Simulation summary

At the DFT-r2SCAN level, Si-doped BAs (F-43m, 5.7×10²⁰ cm⁻³, 1.56% of B sites substituted) (periodic array of neutral dopants, at the undoped r2SCAN lattice, site symmetry -43m) (remark: not checked against measurements) shows an average bond length around Si of 2.272 Å, a Si displacement from the substitutional site of 0.00 Å and a ⟨dNN⟩ of the replaced atom in the pure host of 2.072 Å.
According to DFT-r2SCAN, InSb (F-43m) with Si on 1.56% of the Sb sites (2.3×10²⁰ cm⁻³) (periodic array of neutral dopants, at the undoped r2SCAN+rVV10 lattice, site symmetry -43m) (remark: not checked against measurements) has an average bond length around Si of 2.594 Å, a Si displacement from the substitutional site of 0.00 Å and a ⟨dNN⟩ of the replaced atom in the pure host of 2.824 Å.